Computed values

We ran r2SCAN on Y₅Nb₂O₁₂ (space group C2/m) and found that its b-axis hole mass m_h,b is 1.6 m_e and its m_h* (∥ c) is 15 m_e.

We ran r2SCAN+U on layered lithium cobaltate and found that its m_n* parallel to the (001) plane is 1.6 m_e and its electron effective mass along the c axis is 2.7 m_e.

We ran r2SCAN+rVV10 on La₃SbAsO (space group P2₁/m) and found that its μ_0M is 0.014 T and its spin polarization ratio at the Fermi level is -20 %.

When NiCoTe4 (space group C2/m) is calculated with r2SCAN+rVV10, the real permittivity ε′ at 633 nm is -3.5 and the ε_2 at 633 nm is 21.

When SrZn2 (space group P63/mmc) is calculated with r2SCAN, the mean Bader effective charge Q_B of Sr is 1.23 e and the mean Bader effective charge Q_B of Zn is -0.62 e.

We ran r2SCAN on BaAu₄In (space group C2/m) and found that its D(E_F) with spin-orbit interaction is 0.32 per eV per atom.

When NaNiAlF6 (space group P42nm) is calculated with r2SCAN+U, the mean atoms-in-molecules (AIM) basin volume for Na is 7.2 Å³, the mean atoms-in-molecules (AIM) basin volume for Ni is 9.1 Å³, the mean atoms-in-molecules (AIM) basin volume for Al is 3.1 Å³ and the mean atoms-in-molecules (AIM) basin volume for F is 13.5 Å³.

We ran HSE06 on Cu₃AmS₃ (space group P3̄1m) and found that its calculated smallest direct gap is 0.75 eV.

We ran r2SCAN on Mg₃Au₃Zn₂ (space group Immm) and found that its mean Bader effective charge Q_B of Mg is 1.61 e, its mean Bader effective charge Q_B of Au is -1.63 e and its mean Bader effective charge Q_B of Zn is 0.03 e.

When GaCrTaO₆ (space group P4₂nm) is calculated with r2SCAN+U, the calculated bandgap energy is 0.46 eV.

When Mn2O(PO4)2 (space group Pnma) is calculated with r2SCAN+U, the b-axis hole mass m_h,b is 4.1 m_e and the m_h* (∥ c) is 26 m_e.

We ran r2SCAN+U on V₄O₃F₉ (space group P1) and found that its hole mass along an axis tilted 4° from [110] is 2.3 m_e and its hole mass along an axis tilted 6° from [11̄0] is 5.9 m_e.

When Ce₂OS₂ (space group Pnma) is calculated with r2SCAN, the electron effective mass along the c axis is 0.99 m_e, the electron effective mass along b is 1.0 m_e and the electron m* (∥ a) is 2.4 m_e.

We ran r2SCAN on La₃Ni₂PdSn₃ (space group P6̄2m) and found that its electron occupation of the 4d subshell per palladium atom is 9.2, its centre of gravity of the occupied Pd 4d states with respect to the Fermi energy is -3.71 eV, its electron occupation of the 5s subshell per tin atom is 1.3, its centre of gravity of the occupied Sn 5s states with respect to the Fermi energy is -7.71 eV, its electron occupation of the 5p subshell per tin atom is 2.7 and its centre of gravity of the occupied Sn 5p states with respect to the Fermi energy is -2.68 eV.

When BaPtSn2 (space group R-3m) is calculated with r2SCAN, the mean Bader effective charge Q_B of Ba is 1.24 e, the mean Bader effective charge Q_B of Pt is -1.31 e and the mean Bader effective charge Q_B of Sn is 0.03 e.

When Ca₂Pt₂InGe₃ (space group Cm) is calculated with r2SCAN, the electron occupation of the 4s subshell per germanium atom is 1.6, the centre of gravity of the occupied Ge 4s states with respect to the Fermi energy is -8.68 eV, the electron occupation of the 4p subshell per germanium atom is 3.0 and the centre of gravity of the occupied Ge 4p states with respect to the Fermi energy is -3.44 eV.